Calculated properties

1. zinc-blende GaP [F-43m], Pd on Ga's site, charge 0, spin 3/2, about Td symmetry, nucleus: Pd with 4 P at 2.36 Å, part of the defect and with the most spin: DD-PBE0 on HSE06 geometries (remark: transition-metal guests' couplings missed their lab check; the ground state is unsure; the orbital term is left out, and may be large) dipolar ¹⁰⁵Pd hyperfine coupling constant T (A∥ = A_iso + 2T) 0.00 MHz